| Compound | Symmetry | Method | Remark | Mean Mn-site bond distance (CN = 4) [angstrom] |
|---|---|---|---|---|
| Mn2Pb2S3Te | Pm | HSE06 | not the ground state | 2.570 |
| HgMn2MgTe4 | Pm | r2SCAN | not the ground state | 2.759 |